Computed values

| crystal | system | functional | remark | mean energy change per solute atom on segregation from its lowest-energy site in bulk RuAl (negative if trapped) [eV] |
|---|---|---|---|---|
| carbon-containing Σ75 asymmetric boundary (3 $\bar{4}$ 0)/(2 $\bar{1}$1 10) (52.2° misorientation) in RuAl (CsCl type) | lowest configuration found in the search, areal density 1.5 solute atoms/nm² | PBEsol | not checked against measurements | -1.45 |